The neutral gallium vacancy in Hf₆RuGa₂ (P6̄2m, #189) (27-site supercell, all Δμ = 0 relative to the elemental phases) was studied in hybrid DFT (HSE06) (remark: doubtful: it includes the strain energy of another functional's geometry), where its formation energy equals 3.4 eV.

Within PET-OMat-S (machine-learned potential), the neutral chlorine vacancy (site 1 of 2) in Cs₄Cl₃Br (I4/mmm, #139) (32-site supercell, all Δμ = 0 relative to the elemental phases) is found to have a formation energy of 4.2 eV.

The neutral iron vacancy in HfFe₂Ge (Fm3̄m, #225) (32-site supercell, all Δμ = 0 relative to the elemental phases) was studied in DFT-PBEsol (remark: doubtful), where its formation energy equals 0.7 eV.

Within DFT (r2SCAN), neutral yttrium on the lithium site (site 2 of 2) in Li₂YScSe₄ (P2/m, #10) (32-site supercell, all Δμ = 0 relative to the elemental phases) is found to have a formation energy of -0.6 eV.

Within hybrid DFT (HSE06), a neutral Ga vacancy in Ta6GaSb (Pm-3) (32-atom cell, from the pure elements) (remark: doubtful: it includes the strain energy of another functional's geometry) is found to have a formation energy of 5.0 eV.

The neutral selenium vacancy (site 5 of 5) in TiPt₃S₃Se₅ (Cm, #8) (24-site supercell, all Δμ = 0 relative to the elemental phases) was studied in r2SCAN+D3(BJ)-ATM+SOC (remark: doubtful: it includes the strain energy of another functional's geometry), where its formation energy equals 2.0 eV.

Within hybrid DFT (HSE06), neutral magnesium on the nickel site (16-fold site) in MgNi₃ (P4̄m2, #115) (24-atom supercell, Mg-rich conditions) (remark: doubtful: it includes the strain energy of another functional's geometry) is found to have a formation energy of -1.4 eV.

Within AM05, a neutral La interstitial in SrLa3Al8 (Cm) (36-atom cell, from the pure elements) (remark: doubtful: it includes the strain energy of another functional's geometry) is found to have a formation energy of 4.6 eV.

Within BEEF-vdW, neutral titanium on the aluminum site in Ti₇Al₆ (R3̄m, #166) (52-atom supercell, Al-rich conditions) (remark: doubtful: it includes the strain energy of another functional's geometry) is found to have a formation energy of 1.9 eV.

Within hybrid DFT (HSE06), a neutral Mn interstitial in Mn (P63/mmc) (36-atom cell, from the pure elements) (remark: doubtful: it includes the strain energy of another functional's geometry) is found to have a formation energy of 2.8 eV.

Neutral titanium on the zirconium site in TiZrCN (R3m, #160) (28-site supercell, all Δμ = 0 relative to the elemental phases) was studied in SG4 (remark: doubtful: it includes the strain energy of another functional's geometry), where its formation energy equals 0.4 eV.

The neutral calcium vacancy (next to 1 As, 3 Br and 2 P) in Ca₄PAsBr₂ (P2/m, #10) (32-site supercell, all Δμ = 0 relative to the elemental phases) was studied in hybrid DFT (HSE06) (remark: doubtful: it includes the strain energy of another functional's geometry), where its formation energy equals 4.8 eV.

The neutral chromium vacancy in CrMnCoSi (F4̄3m, #216) (32-site supercell, all Δμ = 0 relative to the elemental phases) was studied in r2SCAN+rVV10 (remark: doubtful: the run may have ended in a false, metastable or unconverged electronic or spin state), where its formation energy equals -2.4 eV.

A neutral Al vacancy (site 1 of 5) in Ag5Al7 (Pm) (24-atom cell, Al-rich) was studied in MS-B86bl (remark: doubtful: it includes the strain energy of another functional's geometry), where its formation energy equals 0.7 eV.

A neutral Ga interstitial in Ga3AlPAs3 (Pc) (32-atom cell, from the pure elements) was studied in MACE-MPA-0 (machine-learned potential), where its formation energy equals 1.2 eV.

Within AM05, the neutral antimony self-interstitial in Zr₁₀CrSb₄As (C2, #5) (32-site supercell, all Δμ = 0 relative to the elemental phases) (remark: doubtful: it includes the strain energy of another functional's geometry) is found to have a formation energy of 1.5 eV.